Simulation summary

compound & symmetry & case & functional & remark & result & expt. \\
\hline
Ti2Ag5 & R-3m & - & EAM (force field) & - & min. optical phonon freq. at Γ (imag. as negative) 31.90 1/cm & - \\
Sn2Sb2Te5 & P-3m1, no. 164 & - & r2SCAN+rVV10 & - & unit cell dimension a 4.370 Å; unit-cell edge length c 17.68 Å; mass density 6.354 g/cm^3; mean nearest-neighbor separation 3.081 Å & - \\
Ga2AlPAs2 & Imm2 & -3% biaxial strain in the (010) plane & GW (G0W0@PBEsol) & - & calculated direct gap Eg,dir 1.693 eV & - \\
HfNi3 & Pmmn, no. 59 & - & r2SCAN+rVV10 & - & mean density of states in a window of roughly ±0.2 eV centred on EF 0.434 states/eV per atom & - \\
SrPbGe2O6 & Fm-3m & -1.5% uniaxial strain along [111] & hybrid DFT (HSE06) & - & average volume per atom 11 Å^3/atom & - \\
InTaO4 & C2 & - & MACE-MPA-0 (machine-learned potential) & - & formation energy per atom -2.5 eV/atom & - \\
rock-salt KBr & Fm-3m & +1.5% uniaxial strain along [111] & PET-MAD-S 1.6+D3(BJ) (machine-learned potential) & - & strain-induced change in total energy 0.410 meV per atom; uniaxial tensile stress (negative in compression) 0.246 GPa & - \\
SrBiFeNbO6 & R3, no. 146 & ε_biax = -2.25% in the (0001) plane, all other strains zero & DFT (r2SCAN) & - & total magnetic moment per atom 0.4 μB/atom & - \\
Nb2CoAl4 & Cm, no. 8 & ↑↓↑↓ spin stacking of (001) planes & r2SCAN+rVV10 & doubtful: it includes the strain energy of another functional's geometry & energy difference ΔE relative to the calculation started from ferromagnetic (FM) order 3.38 meV per Co atom & - \\
niobium oxide diiodide & C2/m, no. 12 & - & rev-vdW-DF2 & - & calculated direct gap Eg,dir 0.648 eV & - \\
Sc4LiAg3 & P4/mmm, no. 123 & - & hybrid DFT (HSE06) & - & average volume per atom 20 Å^3/atom & - \\
Sr2MnF6 & Cmce, no. 64 & - & DFT-PBEsol & - & total magnetic moment per atom 0.6 μB/atom & - \\
Pb5S2SeTe2 & I4mm, no. 107 & at 2 GPa & DFT (LDA) & doubtful: the gap is so narrow that the bands may be crossed or inverted & calculated Eg 0.0 eV & - \\
Ti6C3S2 & C2/m & -2% biaxial strain in the (100) plane & DFT (r2SCAN) & - & mean density of states in a window of roughly ±0.4 eV centred on EF 0.476 states/eV per atom; strain-induced change in total energy 10.19 meV per atom; mean in-plane stress (negative in compression) -6.335 GPa & - \\
VTa5C6 & C2/m, no. 12 & - & DFT (LDA) & - & mean density of states in a window of roughly ±0.4 eV centred on EF 0.385 states/eV per atom & - \\
YTiH6 & Fm-3m, no. 225 & - & SevenNet-l3i5 (machine-learned potential) & - & formation energy per atom -0.1 eV/atom & - \\
Sc2CoGa & P4/mmm & - & DFT (r2SCAN) & - & mean density of states in a window of roughly ±0.2 eV centred on EF 0.460 states/eV per atom; mean carrier speed at the Fermi energy 4.392 10⁵ m/s; spin polarization near EF 15.64 %; polycrystalline shear modulus in the Voigt-Reuss-Hill approximation 52.33 GPa; polycrystalline Young's modulus (Hill) 131.8 GPa; elastic stiffness constant C11 141.3 GPa & - \\
Ga2Te5 & I4/m & - & DFT (r2SCAN) & - & average volume per atom 33 Å^3/atom & - \\
Nb8Mn & I4/mmm, no. 139 & - & HISS & - & calculated Eg 0.0 eV & - \\
NpCuTe2 & P21/c, no. 14 & - & PET-OMat-S (machine-learned potential) & doubtful: it relaxed to a cell whose proportions differ from the given one's by over 8% & average volume per atom 26 Å^3/atom & - \\
CoAg4Cu5 & P3m1 & - & DFT (LDA) & - & mean density of states in a window of roughly ±0.2 eV centred on EF 0.719 states/eV per atom; maximum local spin moment 0.000 μ_B; spin polarization near EF -35.84 % & - \\
YTaN2 & P3m1 & P3m1 order with 25% unlike pairs & MACE-MPA-0 (machine-learned potential) & - & formation energy per atom -1.3 eV/atom & - \\
Sc2ZnCoGa4 & Amm2, no. 38 & - & PBEsol+DMFT & - & largest persistent d-electron local moment in the paramagnet 0.103 μ_B; largest equal-time local magnetic moment of any d shell 1.397 μ_B; quasiparticle mass renormalisation 1.103 & - \\
ordered Mo3Sn0.5Ge0.5 & P4/mmm, no. 123 & - & DFT (r2SCAN) & - & average volume per atom 16 Å^3/atom & - \\
RhCu7 & P-6m2, no. 187 & - & GFN1-xTB (tight binding) & - & compression modulus 82 GPa & - \\
GaAl3P3As & R3m, no. 160 & - & TASK & - & electron band mass 0.35 m0 & - \\
C7H7IN2S & P-1, no. 2 & at 2 GPa & HSEsol & - & calculated direct gap Eg,dir 3.974 eV; mh* (harmonic average over directions) 1.789 m0 & - \\
pyrite-type lead dioxide & Pa-3, no. 205 & - & SCAN & doubtful: it includes the strain energy of another functional's geometry & formation energy per atom -0.9 eV/atom & PbO2 (tetragonal, P42/mnm): formation enthalpy = -276.6 kJ/mol, or -0.9556 eV/atom (293 K) \\
GeBi2S2Te2 & Pmm2, no. 25 & at 0.5 GPa & DFT (r2SCAN) & - & unit cell dimension a 5.849 Å; b lattice parameter 6.043 Å; unit-cell edge length c 12.08 Å; mass density 6.298 g/cm^3; mean nearest-neighbor separation 2.648 Å; d_min(S–first shell) 2.264 Å & - \\
Co2Ga3 & P-3m1, no. 164 & - & hybrid DFT (HSE06) & doubtful: it includes the strain energy of another functional's geometry & formation energy per atom 0.0 eV/atom & - \\
C5FeSe5 & C2/c, no. 15 & - & LDA+U & - & electron band mass 3.44 m0 & - \\
Mo5CrN6 & C2/m, no. 12 & at the lattice parameters of Hf5CrN6 & DFT (LDA) & - & mean density of states in a window of roughly ±0.4 eV centred on EF 0.733 states/eV per atom; spin polarization near EF 15.82 %; maximum local spin moment 2.691 μ_B & - \\